{"formula": "Ca2CoAgN", "sg": "P4/mmm", "xc": "r2SCAN", "ωp [eV]": 3.32, "rms Fermi velocity ⟨v_F²⟩^(1/2) [×10⁵ m/s]": 4.39, "product of electrical resistivity ρ and carrier mean free path λ [×10⁻¹⁶ Ω m²]": 20.8, "minimum plasma frequency [eV]": 3.14, "maximum plasma frequency [eV]": 3.64, "ρ × λ (best axis) [×10⁻¹⁶ Ω m²]": 20.8}
{"formula": "HfMnSi", "sg": "P4/nmm", "xc": "r2SCAN", "mean atoms-in-molecules (AIM) basin volume for Hf [Å3]": 14.7, "mean atoms-in-molecules (AIM) basin volume for Mn [Å3]": 12.2, "mean atoms-in-molecules (AIM) basin volume for Si [Å3]": 19.5}
{"formula": "AlZn2Mg5", "sg": "P63/mmc", "xc": "r2SCAN", "ωp [eV]": 5.19, "rms Fermi velocity ⟨v_F²⟩^(1/2) [×10⁵ m/s]": 8.48, "product of electrical resistivity ρ and carrier mean free path λ [×10⁻¹⁶ Ω m²]": 16.4, "minimum plasma frequency [eV]": 4.44, "maximum plasma frequency [eV]": 5.53, "ρ × λ (best axis) [×10⁻¹⁶ Ω m²]": 14.4}
{"formula": "Sc3Ge7", "sg": "Cmmm", "xc": "r2SCAN", "imaginary part of the interband dielectric function at 0.5 eV": 88, "imaginary part of the interband dielectric function at 0.75 eV": 63, "imaginary part of the interband dielectric function at 1 eV": 55, "imaginary part of the interband dielectric function at 1.25 eV": 43, "imaginary part of the interband dielectric function at 1.5 eV": 42, "imaginary part of the interband dielectric function at 2 eV": 30}